First-principles data

rev-vdW-DF2//r2SCAN+rVV10 run on amorphous SiO2 surface with an OH density of 4.1 nm⁻², reaction [C7H5O2]* + MoO2Cl2 → Cl* + [C7H5O2]MoO2Cl at a full inhibitor layer of benzoic acid (bound by PhCOOH + OH* → C7H5O2* + H2O; 3.4 per nm²), 1.45 nm² cell (remark: not checked against measurements; a higher saddle may lie on the way; from a constrained structure, not a true saddle; one patch of a glass that a learned potential made; the slab has a lower form) finished: transition-state energy referenced to the reactants at infinite separation = 1.16 eV, ΔE‡ (from the adsorbed state) = 1.51 eV
ωB97M-V//r2SCAN+rVV10 run on amorphous HfO2 surface with an OH density of 6.7 nm⁻², reaction O-[C3H9Si]* + HfCp(OMe)3 → O-Hf(C5H5)(OMe)2* + [C3H9Si]OMe (HfCp(OMe)3 = (cyclopentadienyl)trimethoxohafnium) at a full inhibitor layer of (dimethylamino)trimethylsilane (bound by SiMe3(NMe2) + H* → SiC3H9* + C2H7N; 2.5 per nm²), 1.19 nm² cell (remark: not checked against measurements; from a constrained structure, not a true saddle; one patch of a glass that a learned potential made) finished: transition-state energy referenced to the reactants at infinite separation = 0.03 eV, ΔE‡ (from the adsorbed state) = 1.05 eV
optB88-vdW//r2SCAN+rVV10 run on clean CoSi2(111) surface with Si-Co-Si trilayer termination, reaction Hf(NMe2)4 → Hf(NMe2)3* + NMe2* (Hf(NMe2)4 = tetrakis(dimethylamido)hafnium) at a full inhibitor layer of butanethiol (bound by BuSH → C4H9S* + H*; 3.6 per nm²), less one molecule per cell,, 1.10 nm² cell (remark: not checked against measurements; an unconfirmed saddle) finished: transition-state energy referenced to the reactants at infinite separation = 0.34 eV, ΔE‡ (from the adsorbed state) = 1.73 eV, change in transition-state energy on inhibition, inhibited minus uninhibited, most favourable site on each surface = 2.85 eV
rev-vdW-DF2//r2SCAN+rVV10 run on Cu(111) (clean surface), reaction CoCp(CO)2 → Co(CO)2* + C5H5* (CoCp(CO)2 = dicarbonyl(cyclopentadienyl)cobalt) at a full inhibitor layer of aniline (bound by aniline → C6H6N* + ½ H2; 5.4 per nm²), less one molecule per cell,, 1.48 nm² cell (remark: not checked against measurements; from a constrained structure, not a true saddle; the inhibitors move aside, over an unknown barrier) finished: transition-state energy referenced to the reactants at infinite separation = 3.05 eV, ΔE‡ (from the adsorbed state) = 3.46 eV, change in transition-state energy on inhibition, inhibited minus uninhibited, most favourable site on each surface = 3.34 eV
r2SCAN+rVV10 run on bare (100) face of TiN, reaction Mo(cht)(CO)3 → Mo(cht)(CO)2* + CO* (and then CO leaves to the gas; Mo(cht)(CO)3 = tricarbonyl(cycloheptatriene)molybdenum) at a full inhibitor layer of pyridine (bound by pyridine → C5H4N* + ½ H2; 4.5 per nm²), less one molecule per cell,, 1.78 nm² cell (remark: not checked against measurements; a spectator ligand has slipped on or left its metal; an unconfirmed saddle) finished: transition-state energy referenced to the reactants at infinite separation = 1.16 eV, change in transition-state energy on inhibition, inhibited minus uninhibited, most favourable site on each surface = 2.22 eV
rev-vdW-DF2//r2SCAN+rVV10 run on bare Mo(110), reaction C4H10O3P* + H2 → BuPO3H2 + H* at a full inhibitor layer of butylphosphonic acid (bound by BuPO3H2 → PC4H10O3* + ½ H2; 5.9 per nm²), 1.54 nm² cell (remark: r2SCAN+rVV10 missed its lab check on layers' densities and losses; a higher saddle may lie on the way; a lower path may exist; other bonds change too) finished: transition-state energy referenced to the reactants at infinite separation = 1.14 eV, largest E_a from a path minimum = 1.43 eV
optB88-vdW//r2SCAN+rVV10 run on bare NiSi(010) slab cut from the Pnma cell with b as its shortest edge, reaction MoO2Cl2 → MoOCl2* + O* at a full inhibitor layer of (dimethylamino)trimethylsilane (bound by SiMe3(NMe2) → SiC5H14N* + ½ H2; 0.9 per nm²), 1.13 nm² cell (remark: not checked against measurements; from a constrained structure, not a true saddle; the slab has a lower form) finished: transition-state energy referenced to the reactants at infinite separation = -2.50 eV, change in transition-state energy on inhibition, inhibited minus uninhibited, most favourable site on each surface = -0.96 eV
optB88-vdW//r2SCAN+rVV10 run on 2×1 reconstruction of Si(100) with one NH2 and one H coadsorbed on each dimer and NH2 at the same end of every dimer in a row, reaction [C4H9S]* + Ru(tmm)(CO)3 → [C4H9S]Ru(tmm)(CO)2* + CO (Ru(tmm)(CO)3 = tricarbonyl(trimethylenemethane)ruthenium) at a full inhibitor layer of butanethiol (bound by BuSH + NH2* → C4H9S* + NH3; 3.4 per nm²), less one molecule per cell,, 1.18 nm² cell (remark: not checked against measurements; an unconfirmed saddle) finished: transition-state energy referenced to the reactants at infinite separation = 0.95 eV, ΔE‡ (from the adsorbed state) = 1.77 eV
r2SCAN+rVV10 run on bare W(110), reaction Ta(NtBu)(NMe2)3 → C10H26N4Ta* + H* (by C-H scission; Ta(NtBu)(NMe2)3 = (tert-butylimido)tris(dimethylamido)tantalum) at a full inhibitor layer of butanethiol (bound by BuSH → C4H9S* + ½ H2; 6.1 per nm²), less one molecule per cell,, 1.48 nm² cell (remark: not checked against measurements; from a constrained structure, not a true saddle; the reference layer relaxed to a lower form) finished: transition-state energy referenced to the reactants at infinite separation = 2.39 eV, ΔE‡ (from the adsorbed state) = 3.13 eV, change in transition-state energy on inhibition, inhibited minus uninhibited, most favourable site on each surface = 6.41 eV
HSE06-D3(BJ)//r2SCAN+rVV10 run on wurtzite CoO(0001) with 5.7 bridging OH per nm² (a model of cobalt's native oxide), reaction C2H5O* + H2 → EtOH + H* at a full inhibitor layer of ethanol (bound by EtOH + OH* → C2H5O* + H2O; 5.7 per nm²), 1.40 nm² cell (remark: r2SCAN+rVV10 missed its lab check on layers' densities and losses; the reference surface relaxed to a lower form) finished: transition-state energy referenced to the reactants at infinite separation = 0.58 eV, energy change of reaction from isolated reactants to adsorbed products = 0.32 eV, overall energy change of reaction from isolated reactants to isolated products = 1.19 eV, reaction energy between isolated reactants and isolated products, surface annealed = 1.06 eV, desorption energy E_des of the gas-phase product = 0.88 eV
r2SCAN+rVV10 run on bare Co(0001), reaction [C4H7O]* + MoCl5 → Cl* + [C4H7O]MoCl4* at a full inhibitor layer of butanal (bound by butanal → C4H7O* + ½ H2; 6.1 per nm²), less one molecule per cell,, 1.47 nm² cell (remark: not checked against measurements; the reference layer relaxed to a lower form; the top may be a constrained point on the way into the layer) finished: transition-state energy referenced to the reactants at infinite separation = -0.95 eV
rev-vdW-DF2//r2SCAN+rVV10 run on amorphous Al2O3 surface with an OH density of 7.2 nm⁻², reaction [C6H6N]* + WOCl4 → Cl* + [C6H6N]WOCl3 at a full inhibitor layer of aniline (bound by aniline + OH* → C6H6N* + H2O; 4.5 per nm²), 1.11 nm² cell (remark: not checked against measurements; from a constrained structure, not a true saddle; one patch of a glass that a learned potential made; the constraint may raise the top; the slab has a lower form) finished: transition-state energy referenced to the reactants at infinite separation = 2.03 eV, ΔE‡ (from the adsorbed state) = 2.50 eV
r2SCAN+rVV10 run on hydroxylated rutile SnO2(110) with terminal and bridging OH at 4.7 and 4.7 per nm² respectively, reaction O-[C3H9Si]* + Hf(NMe2)4 → O-Hf(NMe2)3* + [C3H9Si]NMe2 (Hf(NMe2)4 = tetrakis(dimethylamido)hafnium) at a full inhibitor layer of (dimethylamino)trimethylsilane (bound by SiMe3(NMe2) + H* → SiC3H9* + C2H7N; 2.3 per nm²), 1.29 nm² cell (remark: not checked against measurements; a higher saddle may lie on the way; an unconfirmed saddle; may be too low, as electrons probably enter the slab's coarsely sampled conduction band; other bonds change too; sensitive to the slab's thickness; the true top may be higher) finished: transition-state energy referenced to the reactants at infinite separation = 1.13 eV, ΔE‡ (from the adsorbed state) = 1.72 eV
optB88-vdW//r2SCAN+rVV10 run on non-crystalline Si3N4 with 4.3 surface NH2 and 4.3 surface NH per square nanometer, reaction N-H* + HfCl4 → N-HfCl3* + HCl at a full inhibitor layer of (3-aminopropyl)triethoxysilane (bound by APTES → SiC9H22NO3* + H*; 1.7 per nm²), 1.16 nm² cell (remark: not checked against measurements; its edge-sharing tetrahedra may be unusually reactive; one patch of a glass that a learned potential made; the reference layer relaxed to a lower form; the slab has a lower form) finished: transition-state energy referenced to the reactants at infinite separation = -0.47 eV, ΔE‡ (from the adsorbed state) = 1.31 eV, change in transition-state energy on inhibition, inhibited minus uninhibited, most favourable site on each surface = 0.75 eV
r2SCAN+rVV10 run on OH-terminated wurtzite ZnO(0001) with a bridging hydroxyl density of 5.6 nm⁻², reaction O-[C3H9Si]* + HfCl4 → O-HfCl3* + [C3H9Si]Cl at a full inhibitor layer of (dimethylamino)trimethylsilane (bound by SiMe3(NMe2) + H* → SiC3H9* + C2H7N; 2.8 per nm²), less one molecule per cell,, 1.44 nm² cell (remark: not checked against measurements; an unconfirmed saddle; the polar slab has an unscreened field) finished: transition-state energy referenced to the reactants at infinite separation = -1.23 eV, ΔE‡ (from the adsorbed state) = 2.35 eV
optB88-vdW//r2SCAN+rVV10 run on amorphous Ta2O5 with 4.7 OH per nm², carrying the product of O-H* + Ru(EtCp)(dmpd) → O-Ru(EtCp)* + Hdmpd, reaction Ru(EtCp)* + H2 → RuH(EtCp)* + H* (with that H on an atom that held the fragment), 1.27 nm² cell (remark: not checked against measurements; one patch of a glass that a learned potential made; the precursor's own reaction is doubtful; the slab has a lower form) finished: transition-state energy referenced to the reactants at infinite separation = 0.87 eV, energy change of reaction from isolated reactants to adsorbed products = 0.22 eV